1. thortveitite-type Sc2Ge2O7: HSE06 hybrid DFT theoretical band gap 6.35 eV
2. In2GaAl2N5 in R3m, rhombohedral: r2SCAN meta-GGA hole mass (harmonic mean over directions) 0.480 m_e
3. BaSrZnAl in R3m, rhombohedral: r2SCAN meta-GGA resistivity times mean free path, ρλ (in the basal plane) 17.52 10⁻¹⁶ Ω m², resistivity times mean free path, ρλ (along c) 81.41 10⁻¹⁶ Ω m²
4. Ca5Sb2OTe in P4/mmm, tetragonal: r2SCAN+rVV10 theoretical band gap 1.21 eV
5. Cu2MnZrSe4 in Fmm2: DFT (PBEsol) largest spin moment on one atom 4.060 μB
6. AsOF in P21, monoclinic: HSE06+D3(BJ) theoretical band gap 5.39 eV
7. chalcopyrite MgSiN2, biaxially strained by +1% in the (001) plane: DFT-LDA energy relative to the unstrained cell 0.981 meV/atom, mean in-plane stress, positive in tension 1.576 GPa
8. La2CuAl in Pmm2, orthorhombic: rev-vdW-DF2 (remark: doubtful: it includes the strain energy of another functional's geometry) energy of formation -0.19 eV/atom
9. CuC4N3 in Ima2, orthorhombic: r2SCAN+D4 theoretical band gap 2.90 eV
10. Sr4BeCdP2As2 in Pm, monoclinic: DFT (PBEsol) bulk modulus 37 GPa
11. K2TeI4 in I4/mmm, tetragonal: HSE06 hybrid DFT (remark: doubtful: it includes the strain energy of another functional's geometry) energy of formation -1.04 eV/atom
12. SrN6 in Fddd, orthorhombic, under an applied pressure of 2.5 GPa: DFT (PBEsol) lowest optical phonon at the zone centre (negative if imaginary) 38.38 cm⁻¹
13. Ga2In2As2PSb in P2, monoclinic: DFT (PBEsol) bulk modulus 59 GPa
14. NbNiSi in I4/mmm, tetragonal: r2SCAN meta-GGA energy of formation -0.72 eV/atom
15. beta-Cu2HgI4 in I-42m, tetragonal: DFT (PBEsol) highest zone-centre vibration of the computed cell 149.7 cm⁻¹
16. G-phase MnAl12: AM05 theoretical band gap 0.00 eV